formula	symmetry	case	theory	incompressibility [GPa]
ScPtGa	P-62m	-	r2SCAN	137
SrMn2Si2	I4/mmm	-	r2SCAN	68
Pd2ZrGa	P63/mmc	-	PBE	146
HfGa2-type Al<sub>2</sub>Ti	-	-	r2SCAN	118
F<sub>23</sub>Mn<sub>8</sub>Rb<sub>7</sub>	Amm2, #38	-	r²SCAN+U	63
BiCu<sub>2</sub>NaO<sub>4</sub>	P4/mmm, #123	-	r²SCAN+rVV10	114
spinel Al<sub>2</sub>S<sub>4</sub>Zn	-	-	r2SCAN	95
ReO2	Fm-3m	no spin	PBE	315
CoO<sub>5</sub>TlY<sub>2</sub>	Immm, #71	-	r2SCAN	153
CrCsF<sub>5</sub>	Pnma, #62	-	r²SCAN+rVV10	26
PaSbTe	P4/nmm, #129	-	r²SCAN+rVV10	70
Cs<sub>2</sub>CuF<sub>6</sub>	I4/mmm, #139	-	r²SCAN+rVV10	22